DFT results

Q: What does MACE-MPA-0 (machine-learned potential) give for orthorhombic CrCo (Pmma)?
A: The E_form is 0.06 eV/atom.

Task: estimate the PBEsol+DMFT result for a tetragonal FeZn(1 1 0) slab (P4/mmm) (7.1 Å film).
Answer: largest persistent d-electron local moment in the paramagnet 2.297 μ_B and max. instantaneous d moment 2.535 μ_B

Task: estimate the r2SCAN meta-GGA result for a monoclinic Mg₂Au₃Ag₄(1 0 0) slab (C2/m) (8.7 Å film).
Answer: work function φ 3.98 eV

Q: What does vdW-DF-C09 give for KNa2YBr5Cl (P1) (remark: doubtful)?
A: The hole effective mass mh* harmonically averaged over directions is 6.401 m_0.

Q: What does vdW-DF2 give for a neutral Ni-on-V antisite in V6PtNi (Pm-3) (32-atom cell)?
A: The mean density of states in a window of roughly ±0.4 eV centred on EF is 1.260 states/eV per atom.

Q: What does SOGGA give for an orthorhombic BaCuGa₂(1 1 0) slab (Cmcm) (7.8 Å film)?
A: The mean density of states in a window of roughly ±0.2 eV centred on EF is 0.674 states/eV per atom.

Q: What does PET-OMAD-S+D3(BJ) (machine-learned potential) give for a trigonal HgAs₂(112̄0) slab (P3̄m1) (7.4 Å film)?
A: The surface energy is 0.70 J/m².

Task: estimate the PET-OMAD-S (machine-learned potential) result for a rhombohedral barium zirconate(112̄0) slab (R3̄c) (8.9 Å film).
Answer: surface energy 1.22 J/m²

Q: What does vdW-DF2 give for triclinic ordered Mg₀.₂₅Hg₀.₂₅Zn₀.₅Te₀.₂₅Se₀.₇₅ (P1) (remark: doubtful: it includes the strain energy of another functional's geometry)?
A: The E_form is -0.62 eV/atom.

Q: What does MS2 give for hexagonal platinum disulfide (P6₃mc)?
A: The theoretical direct band gap is 1.336 eV.

Task: estimate the EAM (force field) result for a monoclinic Pd₅Ag₇(1 0 0) slab (C2/m) (19.3 Å film).
Answer: surface energy 1.27 J/m²

Task: estimate the PET-OMat-S (machine-learned potential) result for a neutral phosphorus-on-nickel antisite defect (P_Ni) (next to 2 Ge and 2 P) in tetragonal La₂Ni₄GeP₃ (P4mm) (30-atom cell, from the pure elements).
Answer: ΔEf 1.74 eV

Q: What does DFT (PBEsol) give for Co substituting for Fe (site 1 of 2) in YbFe2 (P63/mmc) (4.17% Co)?
A: The degree of spin polarisation around EF is -31.52 % and the maximum atom-resolved spin moment is 1.592 μ_B.

Task: estimate the r²SCAN+D3(BJ) result for a neutral interstitial copper atom (Cuᵢ) in cubic vanadium(III) fluoride (Pm3̄m) (32-atom cell).
Answer: mean density of states in a window of roughly ±0.4 eV centred on EF 0.582 states/eV per atom, degree of spin polarisation around EF 98.92 %, total spin magnetic moment of the cell 17 μ_B and maximum atom-resolved spin moment 1.738 μ_B

Q: What does HSE06 hybrid DFT give for a monoclinic Ni₇In₃(0 1 0) slab (C2/m) (3.8 Å film) (remark: doubtful: the average over energy may be far from the value at the Fermi level itself, and can even change the other way)?
A: The mean density of states in a window of roughly ±0.2 eV centred on EF is 0.436 states/eV per atom.

Q: What does HSE06 hybrid DFT give for the (100) surface of SrAc2S2H4 (I4/mmm) (6.2 Å film)?
A: The surface energy is 0.95 J/m².

Task: estimate the DFT-LDA result for lithium-site nickel (Ni_Li) in a sheet of LiH₂N (12.5% Ni) (remark: doubtful: the cells may differ in a second way, such as a distortion that only some of them made, so their differences needn't come from the stated change).
Answer: ionization potential 3.28 eV

Q: What does DFT (PBEsol) give for orthorhombic Ta₂WMo₂ (Fmm2)?
A: The lowest ω_opt(Γ) (< 0 if imaginary) is 72.36 cm^-1.

Q: What does r2SCAN meta-GGA give for a rhombohedral MgSc₂O(112̄0) slab (R3m) (8.0 Å film)?
A: The average nearest-neighbor distance ⟨dNN⟩ is 2.371 Å, the distance between the top and bottom atomic planes of the slab is 6.530 Å and the separation of the closest pair of atoms is 2.016 Å.

Task: estimate the r2SCAN meta-GGA result for Pt substituting for Pd in Ti6PdIn (Pm-3) (1 in 4).
Answer: lattice constant a 5.131 Å, mean dopant–neighbour distance over the 12 closest atoms 2.833 Å and relative variation of the volume per atom -0.170 %

Task: estimate the DFT (PBEsol) result for the (10-10) surface of Sc4RhCu2Ga (R-3m) (4.0 Å film).
Answer: surface energy 1.62 J/m²

Task: estimate the HISS result for silicon-site germanium (Ge_Si) (site 6 of 8) in rhombohedral Mo₂Co₂Ni₃Si₈ (R3m) (1 in 24).
Answer: mean density of states in a window of roughly ±0.4 eV centred on EF 0.273 states/eV per atom

Task: estimate the vdW-DF2 result for monoclinic TaW₇As₈ (Cm) (remark: doubtful: it includes the strain energy of another functional's geometry).
Answer: mixing enthalpy with respect to Pnma WAs and Pnma TaAs -8.557 meV/atom

Q: What does DFT (PBEsol) give for copper-site manganese (Mn_Cu) (site 6 of 7) in trigonal Ni₅Cu₇ (P3m1) (14.3% Mn)?
A: The mean density of states in a window of roughly ±0.4 eV centred on EF is 1.083 states/eV per atom, the degree of spin polarisation around EF is -28.70 %, the total spin magnetic moment of the cell is 4.058 μ_B and the maximum atom-resolved spin moment is 1.776 μ_B.